{"formula": "SrYGa3", "sg": "Cmcm", "xc": "r2SCAN", "real part of the dielectric function at 633 nm": 0.90, "imaginary permittivity ε″ at 633 nm": 19}
{"formula": "ZrTi3Fe2", "sg": "P4/mmm", "xc": "r2SCAN", "real part of the dielectric function at 633 nm": -0.94, "imaginary permittivity ε″ at 633 nm": 26}
{"formula": "ZrCo₄Ni", "sg": "No. 216", "xc": "r2SCAN", "real part of the dielectric function at 633 nm": -1.9, "imaginary permittivity ε″ at 633 nm": 24}
{"formula": "MnIr2Ga4", "sg": "R-3m", "xc": "r2SCAN", "real part of the dielectric function at 633 nm": -5.0, "imaginary permittivity ε″ at 633 nm": 17}
{"formula": "ScPt₆Zn₅", "sg": "No. 65", "xc": "r2SCAN", "real part of the dielectric function at 633 nm": -0.03, "imaginary permittivity ε″ at 633 nm": 17}
{"formula": "InSn", "sg": "P21/m", "xc": "r2SCAN", "real part of the dielectric function at 633 nm": -36, "imaginary permittivity ε″ at 633 nm": 22}
{"formula": "LaPtGa₆", "sg": "No. 123", "xc": "r2SCAN", "real part of the dielectric function at 633 nm": 1.7, "imaginary permittivity ε″ at 633 nm": 24}
{"formula": "Y₄AgAl₁₂", "sg": "No. 229", "xc": "r2SCAN", "real part of the dielectric function at 633 nm": -2.1, "imaginary permittivity ε″ at 633 nm": 28}
{"formula": "Sc₂CoRh", "sg": "No. 123", "xc": "r2SCAN", "real part of the dielectric function at 633 nm": -0.99, "imaginary permittivity ε″ at 633 nm": 16}
{"formula": "NdCdTl", "sg": "P63/mmc", "xc": "r2SCAN", "real part of the dielectric function at 633 nm": 2.7, "imaginary permittivity ε″ at 633 nm": 19}
{"formula": "Nb₂VFe", "sg": "No. 123", "xc": "r2SCAN", "real part of the dielectric function at 633 nm": -4.7, "imaginary permittivity ε″ at 633 nm": 31}
{"formula": "Y₆CuS₅", "sg": "No. 12", "xc": "r2SCAN", "real part of the dielectric function at 633 nm": -5.7, "imaginary permittivity ε″ at 633 nm": 9.5}
{"formula": "HfPd₅As", "sg": "No. 123", "xc": "r2SCAN", "real part of the dielectric function at 633 nm": 5.7, "imaginary permittivity ε″ at 633 nm": 28}
{"formula": "La₃MgAl₂O₉", "sg": "No. 164", "xc": "r2SCAN", "real part of the dielectric function at 633 nm": 2.7, "imaginary permittivity ε″ at 633 nm": 0.17}
{"formula": "Rh₂NiAl", "sg": "No. 123", "xc": "r2SCAN", "real part of the dielectric function at 633 nm": -4.6, "imaginary permittivity ε″ at 633 nm": 27}
{"formula": "Mg₃Pd₄Cu", "sg": "No. 166", "xc": "r2SCAN", "real part of the dielectric function at 633 nm": -8.6, "imaginary permittivity ε″ at 633 nm": 13}
{"formula": "Ti3CuAl2N", "sg": "Fd-3m", "xc": "r2SCAN", "real part of the dielectric function at 633 nm": 2.9, "imaginary permittivity ε″ at 633 nm": 21}
{"formula": "Ni5SbTe2", "sg": "I4/mmm", "xc": "r²SCAN+rVV10", "real part of the dielectric function at 633 nm": -8.1, "imaginary permittivity ε″ at 633 nm": 16}
{"formula": "ZrPtCuIn", "sg": "No. 216", "xc": "r2SCAN", "real part of the dielectric function at 633 nm": 0.53, "imaginary permittivity ε″ at 633 nm": 16}
{"formula": "CaUP₂", "sg": "No. 166", "xc": "r2SCAN", "real part of the dielectric function at 633 nm": 8.0, "imaginary permittivity ε″ at 633 nm": 12}
{"formula": "Mg₅Ga₅Al₂", "sg": "No. 12", "xc": "r2SCAN", "real part of the dielectric function at 633 nm": -29, "imaginary permittivity ε″ at 633 nm": 33}
{"formula": "RhPdCuSn", "sg": "F-43m", "xc": "r2SCAN", "real part of the dielectric function at 633 nm": -5.1, "imaginary permittivity ε″ at 633 nm": 14}
{"formula": "La₃CoSb", "sg": "No. 221", "xc": "r²SCAN+rVV10", "real part of the dielectric function at 633 nm": 4.3, "imaginary permittivity ε″ at 633 nm": 11}
{"formula": "CaNb2Ga4", "sg": "I4/mmm", "xc": "r2SCAN", "real part of the dielectric function at 633 nm": 5.9, "imaginary permittivity ε″ at 633 nm": 16}
{"formula": "Ti₄Rh₇Ge₆", "sg": "No. 229", "xc": "r2SCAN", "real part of the dielectric function at 633 nm": 12, "imaginary permittivity ε″ at 633 nm": 25}
{"formula": "Ba2Rh3Ir2B4", "sg": "Fmmm", "xc": "r2SCAN", "real part of the dielectric function at 633 nm": 6.0, "imaginary permittivity ε″ at 633 nm": 15}
{"formula": "Ta₄Ru₅Ga", "sg": "No. 123", "xc": "r2SCAN", "real part of the dielectric function at 633 nm": 13, "imaginary permittivity ε″ at 633 nm": 22}
{"formula": "PtSn", "sg": "No. 62", "xc": "r2SCAN", "real part of the dielectric function at 633 nm": 3.5, "imaginary permittivity ε″ at 633 nm": 29}
{"formula": "Ti₂V₃B₆", "sg": "No. 65", "xc": "r2SCAN", "real part of the dielectric function at 633 nm": 3.8, "imaginary permittivity ε″ at 633 nm": 20}
{"formula": "MgPd4Pt2", "sg": "C2/m", "xc": "r2SCAN", "real part of the dielectric function at 633 nm": -17, "imaginary permittivity ε″ at 633 nm": 21}
{"formula": "Zr₂SbP", "sg": "No. 194", "xc": "r2SCAN", "real part of the dielectric function at 633 nm": 5.4, "imaginary permittivity ε″ at 633 nm": 16}
{"formula": "ThGa2", "sg": "I41/amd", "xc": "r2SCAN", "real part of the dielectric function at 633 nm": 3.9, "imaginary permittivity ε″ at 633 nm": 25}